When N interstitial at the C-core 90° Shockley partial dislocation in SiC (space group F-43m) (Burgers vector 1/6⟨112⟩, line along ⟨110⟩, glide plane (111), core structure: glide set, with the double-period reconstruction, one defect per 12.3 Å of line) is calculated with r2SCAN (remark: not checked against measurements), the transition level above the bulk valence band (+1/0, at the core) is 0.91 eV, the transition level above the bulk valence band (+3/+1, in the bulk) is 0.54 eV and the transition level above the bulk valence band (+1/0, in the bulk) is 0.74 eV. When an ordered monolayer of the phosphonic acid C6H2F5O3P (R-PO(OH)2 → RPO3H* + ½ H2, R = pentafluorophenyl) on Mo(110) (clean surface) (grafting density 3.58 molecules/nm², 2 per simulation cell) is calculated with optB88-vdW on rev-vdW-DF2 geometries (remark: this kind of calculation missed its lab check; such changes were mostly too negative; noisy by about 0.05 eV), the change in work function on coating is -0.76 eV. When the reaction NH3* + F* → NH2* + HF* on Ir(211) precovered with 12.8 F per nm² (1.09 nm² cell) is calculated with rev-vdW-DF2 (remark: this method missed its lab check on clean surfaces' barriers; the layer rearranges into a higher form than its reference, and a lower one may exist; an adsorbed state may be short-lived), the reverse activation barrier from the separately adsorbed products is 0.74 eV. When an O atom (of a hydroxyl; neighbours Ga at 1.93 Å (which has 4 O), In at 2.33 Å (6 O), In at 2.60 Å (6 O); H at 0.973 Å; 0.97 Å from the defect) at interstitial H (charge +1; as a hydroxyl; nearest metals Ga at 2.4 Å, Zn at 2.7 Å, In at 2.7 Å, Ga at 2.8 Å and In at 3.2 Å) in a-InGaZnO (In:Ga:Zn = 3:2:1) (spectral broadening 1 eV, measured ZnO peak used as the energy calibration standard) is calculated with r²SCAN with half a core hole (remark: not checked against measurements; a learned potential made the glass), the peak cross-section of the O K-edge absorption (1st of 2 peaks) is 1.40 Mb and the peak cross-section of the O K-edge absorption (2nd of 2 peaks) is 0.44 Mb. We ran HSE06 on Ni on Sn's site in rutile SnO2 (space group P42/mnm) (charge +1, spin 1/2, about C2v symmetry, nucleus: O with 1 Ni at 1.91 Å and 2 Sn at 2.09 to 2.11 Å, 2.66 Å from the atom with the most spin, mean of 4 alike) and found that its isotropic ¹⁷O hyperfine coupling a is -2.84 MHz, its axial ¹⁷O hyperfine coupling b (A∥ = a + 2b) is -4.94 MHz, its quadrupole coupling eQVzz/h of ¹⁷O is 8.89 MHz, its field-gradient asymmetry η is 0.79, its net spin on the atom (in its Voronoi cell) is 0.022 electrons and its net s spin on the atom (in its PAW sphere) is 0.001 electrons. We ran transition-state theory with Eckart tunneling on ωB97M-V//ωB97X-D3(BJ) on the gas-phase protolysis Zr(CH3O)Cl3 + CH3OH → Zr(CH3O)2Cl2 + HCl (remark: this method missed its lab check on rates) and found that its log10 of the rate constant in cm³ molecule⁻¹ s⁻¹ (100 °C, high-pressure limit) is -15.1, its log10 of the rate constant in cm³ molecule⁻¹ s⁻¹ (200 °C, high-pressure limit) is -14.9, its log10 of the rate constant in cm³ molecule⁻¹ s⁻¹ (300 °C, high-pressure limit) is -14.7 and its log10 of the rate constant in cm³ molecule⁻¹ s⁻¹ (400 °C, high-pressure limit) is -14.6. We ran HSE06 on Ta on S's site in free-standing monolayer 2H-MoS2 (remark: such sites, shapes and spins missed their lab check) and found that its net spin moment (charge +1) is 0.0 μB, its distance from the Ta atom to its nearest neighbour, Mo (charge +1) is 2.54 Å, its Bader charge of the Ta atom (charge +1) is 1.13 e, its net spin moment (charge 0) is 1 μB, its distance from the Ta atom to its nearest neighbour, Mo (charge 0) is 2.59 Å and its Bader charge of the Ta atom (charge 0) is 1.02 e. We ran r²SCAN on r²SCAN+rVV10 geometries on a surface Ti atom (bonded to 5 N, and to N of the adsorbate; 0.1 Å above the adsorbate-free surface's top heavy atom; one of 4 alike) beside the adsorbed product of the step Hf(NMe2)3* → Hf(NMe2)2* + NMe2* (earlier: Hf(NMe2)4 dissociates at its bond to NMe2) on bare TiN(100) (coverage 0.86 per nm²) (remark: the program warned about the relaxation's electronic state; the product may have lower forms) and found that its Bader charge of Ti (ground state) is 1.76 e, its Bader charge of Ti (with the core hole, counting its charge) is 1.38 e and its range of the initial-state Ti 2p3/2 shifts over the like atoms (highest less lowest) is 0.35 eV. We ran HSE06 on Y on Hf's site next to interstitial H in monoclinic HfO2 (space group P21/c) (charge -1, spin 1/2, about C1 symmetry, nucleus: Hf with 7 O at 2.07 to 2.25 Å, 3.19 Å from the atom with the most spin) (remark: hardly checked against measurements for such a metal; this charge is never the stable one; the orbital term is left out, and may be large; the isotropic part lacks core polarization) and found that its principal ¹⁷⁷Hf hyperfine value (smallest in size) is -6.82 MHz, its principal ¹⁷⁷Hf hyperfine value (middle in size) is -23.2 MHz and its principal ¹⁷⁷Hf hyperfine value (largest in size) is -25.9 MHz. We ran DD-RSH-CAM on a Rh atom occupying a Mo lattice site (Rh(Mo)) in 2H-MoSe2 (remark: a further charge may be stable) and found that its highest stable charge is 1 e. We ran DD-PBE0 on H_i defect in amorphous In-Sn-Zn oxide, cation ratio In:Sn:Zn = 1:1:1 (site-averaged value) (remark: a learned potential made the glass; not checked against measurements) and found that its lowest single-hop barrier (charge +1, the proton moves to another O) is 0.70 eV. When an isolated 0.69 nm thick (100) slab of Al2Sc (space group Fd-3m) (7-layer slab, Al-terminated on both sides) is calculated with RPBE on rescaled r²SCAN geometries (remark: the relaxation wasn't fully converged; functionals differ widely on its moments), the density of states at the Fermi level is 0.785 states/(eV atom). When an O atom (bonded to 3 In; to 4 In without the defect; 2.38 Å from the defect) at an O vacancy (charge +2; the missing O was bonded to 4 In; nearest metals In at 2.1 Å, In at 2.4 Å, In at 2.6 Å, In at 3.1 Å and In at 3.1 Å) in amorphous In-Zn oxide (In:Zn = 5:1) is calculated with r2SCAN (remark: such values missed their lab check; a learned potential made the glass), the quadrupole coupling C_Q of ¹⁷O is 5.63 MHz and the field-gradient asymmetry η is 0.13. When Pd on Pb's site in Pb2ZrTiO6 (space group R3m) (on the 3a site with 9 O neighbours at a mean 2.77 Å) is calculated with DD-RSH-CAM, the distance from the Pd atom to its nearest neighbour, O (charge -1) is 2.20 Å, the displacement of the Pd atom from the lattice site (charge -1) is 1.38 Å, the distance from the Pd atom to its nearest neighbour, O (charge -2) is 2.15 Å and the displacement of the Pd atom from the lattice site (charge -2) is 1.37 Å. When a Pt–Al defect pair (Pt(Si)–Al(Si)) in Si (spin magnetic moments of 1 and 0 μB in charge states 0 and -1, respectively) is calculated with r2SCAN (remark: the spin is unsure; this method missed its lab check), the transition level above valence band (0/-1) is 0.50 eV and the transition level below conduction band (0/-1) is 0.27 eV. We ran harmonic transition-state theory on r²SCAN+rVV10//rev-vdW-DF2 on the conversion of adsorbed HCOOH to adsorbed HCOO plus adsorbed hydrogen on Ru(0001) covered beforehand by 1.3 hfac per nm² (1.59 nm² cell, hfac: hexafluoroacetylacetonate) (remark: the same calculation in rev-vdW-DF2 missed its lab check on clean surfaces' barriers; an adsorbed state may be short-lived) and found that its log10 of the forward rate constant in s⁻¹ (200 °C) is 9.2, its log10 of the forward rate constant in s⁻¹ (300 °C) is 9.9 and its log10 of the forward rate constant in s⁻¹ (400 °C) is 10.4. We ran HSE06 on r²SCAN geometries on an O atom (bonded to 2 In and 2 Ga; 3.28 Å from the defect) at an O vacancy (charge 0; the missing O was bonded to 1 In and 2 Ga; nearest metals Ga at 1.6 Å, Ga at 1.8 Å, In at 2.5 Å, Ga at 3.0 Å and Zn at 3.2 Å) in a-InGaZnO (In:Ga:Zn = 1:3:2) (remark: such values missed their lab check; a learned potential made the glass) and found that its quadrupole coupling C_Q of ¹⁷O is 3.40 MHz. When vacancy-mediated migration of Bi in HfB2 (space group P6/mmm) (substituting for Hf, as a complex with a vacant Hf site) is calculated with optB86b-vdW on r²SCAN geometries (remark: the same calculation in r2SCAN missed its lab check; may not be converged with the cell's size; an upper bound), the activation energy of diffusion at a fixed vacancy concentration is 5.34 eV. When an N atom (bonded to H, C and Si, and to Ta of the surface; one of 2 alike) of intact adsorbed SiH2(NHtBu)2 on bare cubic TaN(100), distorted (coverage 0.65 per nm²) is calculated with r²SCAN ΔSCF on r²SCAN+rVV10 geometries (remark: its lab check passed, but had no case like this; the thin slab distorts; the surface is metastable, as it has a lower form; the slab is probably too thin, so it may be 0.4 eV off; the hole is probably overscreened in this small cell), the core-level N 1s binding energy (from the Fermi level, calibrated to one measured line) is 399.91 eV, the core-level N 1s binding-energy shift (relative to the substrate's own line) is 1.48 eV and the final-state (screening) part of the N 1s shift (relative to the substrate's own line) is 1.36 eV. When the Si–Ge bond-breaking reaction in the etching of SiGe by aqueous HF2⁻ with NH4⁺, modeled by the Si(GeH3)3-GeH3 cluster (associative alternative to the most favorable pathway found, 1 M etchant as a preformed complex, 3 added explicit waters) is calculated with r²SCAN-D4/SMD//B3LYP-D4 (remark: this method missed its lab check; ωB97M-V's barriers for Ge and SiGe are far above those from measured etch rates), the Gibbs energy barrier at 25 °C (largest rise from the reactants or any minimum reached first) is 116.0 kJ/mol. When the etch step Cl2(g) → Cl (on a further Br) + Cl (on a further Ge), with the surface's Ge-Br parted, which frees BrCl (the first reaction of Cl2 near the Ge-Ge back bond of (*Ge)3GeBr) on Ge(111) covered by 1 ML Br (one per top Ge atom) (simulation cell with a 1.25 nm² cross-section parallel to the surface) is calculated with transition-state theory on r²SCAN+rVV10 (remark: this method missed its lab check on barriers; another bond may react more easily), the log10 of the rate of crossing the barrier in s⁻¹ (from the gas at 1 Torr, per free site, 25 °C) is -31.9, the log10 of the rate of crossing the barrier in s⁻¹ (from the gas at 1 Torr, per free site, 250 °C) is -17.0, the log10 of the rate of crossing the barrier in s⁻¹ (from the gas at 1 Torr, per free site, 600 °C) is -8.9, the log10 of the rate constant of crossing the barrier in s⁻¹ (from the adsorbed state, 25 °C) is -25.2 and the log10 of the rate constant of crossing the barrier in s⁻¹ (from the adsorbed state, 250 °C) is -9.2. When a shorted BaTiO3-based FeCAP (P4mm phase, (001) orientation) with Pt(001) electrodes (TiO2-terminated, 17 cation planes thick, fcc Pt electrodes lattice-matched to the film, sharp monodomain model, top interface's terminal cations fully replaced by Al, P pointing up, toward the top interface) is calculated with HSE06 band edges on the r²SCAN+rVV10 line-up (remark: this method missed its lab check; carriers spilled into the film in r2SCAN+rVV10, so barriers and fields reflect a pinned band edge, not the interface), the electron barrier (interface that the polarization points away from) is 0.73 eV, the electron barrier (interface that the polarization points toward) is 0.15 eV, the hole barrier (interface that the polarization points away from) is 2.59 eV and the hole barrier (interface that the polarization points toward) is 3.17 eV. We ran PBEsol on HSE06 geometries on Hg on Ga's site in beta-Ga2O3 (space group C2/m) (charge 0, spin 1/2, on the Ga site with 6 O at a mean 2.00 Å, about C1 symmetry, nucleus: Ga with 6 O at 1.92 to 2.10 Å, 3.19 Å from the atom with the most spin) and found that its quadrupole coupling eQVzz/h of ⁶⁹Ga is 13.5 MHz and its net spin on the atom (in its Voronoi cell) is -0.002 electrons. When the etch step (*O)3Si(OH) + H2O(g) → (*O)2Si(OH)2 + *OH (H2O breaking the Si-O back bond) on α-cristobalite SiO2(101) with 4.9 NH2 per nm² (1.63 nm² cell) is calculated with r²SCAN+rVV10 (remark: the surface is metastable, as it has a lower form), the length of the new Si-O bond in the product is 1.64 Å and the length of the new O-H bond in the product is 0.97 Å.